Compound, Case, Functional, Remark, Result
interstitial H near the a-HfO₂/a-Al₂O₃ interface, "1.9 Å into the amorphous Al2O3 from interface 2, bonded to 1 O at charge +1, bonded to 2 Hf at charge -1", HISS, "one site in one model; a metastable level in HSE06; the H stays a proton, with its electrons on the stack's own atoms; its depth differs with its charge; the same calculation in HSE06 missed its lab check", (0/-1) charge transition level above the a-HfO₂ VBM 2.90 eV
interstitial H near the a-HfO₂/a-SiO₂ interface, "4.0 Å into the amorphous HfO2 from interface 2, bonded to 1 O at charge +1, bonded to 3 Hf at charge -1", HSE, one site in one model; its depth differs with its charge; this method missed its lab check, (+1/-1) charge transition level above the a-HfO₂ VBM 4.01 eV; trap level (+1/-1) below EC of a-HfO₂ 1.54 eV; (+1/-1) charge transition level above the a-SiO₂ VBM 4.54 eV; trap level (+1/-1) below EC of a-SiO₂ 2.93 eV